## AsTe (space group I4/mmm)
PBEsol+SOC results
calculated band-gap energy: 0.00 eV

## Ca3W2As6 (space group I4/mmm)
HSE06 results
calculated band-gap energy: 0.00 eV

## Al4P2AsSb (space group R3m)
PBEsol results
calculated band-gap energy: 0.15 eV

## In3GaP3As (space group Amm2)
OFR2 results
calculated band-gap energy: 0.59 eV

## AgAlS2 (space group Pna21), under 6 GPa
PBEsol results
calculated band-gap energy: 2.21 eV
experiment: AgAlS2 (chalcopyrite, I-42d) at ambient pressure: band gap 3.13 eV

## Li2Be2PAs (space group P4mm)
HSEsol results
calculated band-gap energy: 1.62 eV

## RhPt (space group Pmmn)
r2SCAN results
calculated band-gap energy: 0.00 eV

## anatase TiO2 (space group I41/amd), +1.5% [110] uniaxial strain
r2SCAN results
calculated band-gap energy: 2.48 eV
experiment: unstrained TiO2 (anatase, I41/amd): band gap 3.2 eV

## ZnHg5Te6 (space group I222)
mBEEF results
calculated band-gap energy: 0.00 eV

## ZnS (space group P3m1), shear strain of +5.4% between the [0001] and [1-100] directions
GW (G0W0 from r²SCAN) results
calculated band-gap energy: 3.54 eV
experiment: ZnS (sphalerite, F-43m): band gap 3.8 eV (p-type)

## Ba4SbICl4 (space group Cm), +1.5% axial strain along [010] at fixed cross-section
TASK results
calculated band-gap energy: 2.99 eV

## CaSn2 (space group Cmcm)
LDA results
calculated band-gap energy: 0.00 eV